First-principles data

[r²SCAN+rVV10] silver tetraiodozincate (Ag2ZnI4) (space group Fd-3m, No. 227), element: Ag: minimum r2SCAN+vdW frequency of the Γ-point optical and cell-doubling zone-boundary phonons = 16 cm^-1